When rhenium hexafluoride (R$\bar{3}$) (at 2 GPa) is calculated with DFT (LDA), the net spin moment is 0.14 μB/atom.
We ran EAM (force field) on Ti$_{5}$Ni$_{4}$Pt (P4/mmm) (remark: doubtful: it relaxed to a cell whose proportions differ from the given one's by over 8%) and found that its Hill shear modulus is 35.55 GPa, its polycrystalline Young's modulus (Hill) is 97.86 GPa, its elastic modulus C$_{11}$ is 143.3 GPa, its elastic modulus C$_{12}$ is 121.0 GPa, its elastic modulus C$_{13}$ is 129.5 GPa and its elastic modulus C$_{33}$ is 144.6 GPa.
When AuAgBr$_{5}$ (C2/m) (-0.8% biaxial strain in the (100) plane) is calculated with r²SCAN+D3(BJ), the DOS near E$_{F}$ (about ±0.2 eV) is 0.269 states/eV per atom, the strain energy per atom is 0.717 meV/atom and the mean in-plane stress σ$_{∥}$ (positive = tensile) is -0.469 GPa.
We ran rVV10 on C$_{3}$F$_{5}$AuClN (P2$_{1}$/m) (remark: without LO-TO splitting) and found that its highest optical phonon frequency at Γ is 2141 cm^-1.
When NaZn$_{4}$As$_{3}$ (R$\bar{3}$m) (+1.6% uniaxial strain along [11-20]) is calculated with WC, the DOS near E$_{F}$ (about ±0.2 eV) is 0.026 states/eV per atom.
When ZnSc$_{2}$GeN$_{4}$ (I$\bar{4}$2m) is calculated with DFT-PBEsol, the lowest optical-branch frequency at the BZ center (negative for an imaginary mode) is 157.3 cm^-1.
When ordered Mg$_{0.5}$Cd$_{0.25}$Zn$_{0.25}$S (P3m1) is calculated with WC, the calculated band gap is 1.76 eV.
We ran MACE-MPA-0 (machine-learned potential) on Co$_{3}$GaC (Pm$\bar{3}$m) and found that its isotropic aggregate V$_{P}$ is 6.351 km s⁻¹, its transverse sound velocity v$_{t}$ of the polycrystalline aggregate is 3.338 km s⁻¹ and its Debye temperature from elastic wave velocities is 508.8 K.